Computed values

harmonic transition-state theory on r2SCAN+rVV10//rev-vdW-DF2 predicts that ligand detachment from adsorbed Ir(cyclo[C(CHCH3)CHCHCHCH])(cod) to form Ir(cod)* and cyclo[C(CHCH3)CHCHCHCH]* on Ir(211) (cod: 1,5-cyclooctadiene) (remark: the same calculation in rev-vdW-DF2 missed its lab check on barriers; the barrier may be far too high, as the path may not begin at the reactant's lowest pose) has a log10 of the forward rate constant in s⁻¹ (200 °C) of 5.7, a log10 of the forward rate constant in s⁻¹ (300 °C) of 6.9, a log10 of the forward rate constant in s⁻¹ (400 °C) of 7.8 and a log10 of the backward rate constant in s⁻¹ (300 °C, per site at unit coverages) of -5.7. harmonic transition-state theory on RPBE//rev-vdW-DF2 predicts that the reaction Ti(C2H5)Cl3* + H* → TiCl3* + C2H6* on Al-terminated Al3Ti(110) has a log10 of the forward rate constant in s⁻¹ (200 °C, per site at unit coverages) of 7.3, a log10 of the forward rate constant in s⁻¹ (300 °C, per site at unit coverages) of 8.4, a log10 of the forward rate constant in s⁻¹ (400 °C, per site at unit coverages) of 9.2 and a log10 of the backward rate constant in s⁻¹ (300 °C, per site at unit coverages) of -0.5.